First-principles data

Task: estimate the r2SCAN+D3(BJ) result for Hf2TaMoS4Se4 [C2/m] (remark: not the ground state).
Answer: density 6.647 g/cm³, mean distance to the nearest neighbour 2.524 Å, lattice constant a 12.09 Å, lattice constant b 7.175 Å, lattice constant c 8.598 Å and β of the conventional cell 133.8 °

Q: What does r2SCAN give for K3RbSr4Bi4 [I4mm]?
A: The formation energy is -0.85 eV/atom.

Q: What does LDA give for Mg2YRu2 [I4/mmm] (remark: doubtful)?
A: The formation energy is 0.14 eV/atom.

Task: estimate the LAK result for Co2CuAl [I4/mmm].
Answer: density of states within about 0.2 eV of the Fermi level 1.008 states/eV per atom, mean Fermi velocity 2.803 10⁵ m/s, spin polarisation near the Fermi level -68.12 % and largest spin moment on one atom 1.735 μB

Q: What does HSE06+D3(BJ) give for N2Te3O2 [C2/c]?
A: The calculated band gap is 0.00 eV.

Task: estimate the LDA result for Nb2WAlC2 [P6_3mc].
Answer: density of states within about 0.4 eV of the Fermi level 0.381 states/eV per atom

Q: What does r2SCAN give for SbInSe2 [R3m] (on the lattice of AlInSe2)?
A: The lowest optical phonon at the zone centre (negative if imaginary) is 72.73 cm⁻¹.

Task: estimate the HSEsol result for LuSc2InN4 [Pmmm].
Answer: calculated band gap 1.59 eV